Simulation summary

the net process consuming one WCl5(g) and 5/4 Si2H6(g) and releasing 5/2 SiCl2(g) and 15/4 H2(g) per atom of solid W deposited was studied in r²SCAN+rVV10//rev-vdW-DF2 (remark: this method missed its lab check, putting depositions too far uphill), where its ΔE_rxn (electronic) equals 0.82 eV, its reaction Gibbs energy at 200 °C with all gaseous species at partial pressures of 1 bar equals -1.83 eV, its reaction Gibbs energy at 300 °C with all gaseous species at partial pressures of 1 bar equals -2.32 eV and its reaction Gibbs energy at 400 °C with all gaseous species at partial pressures of 1 bar equals -2.82 eV.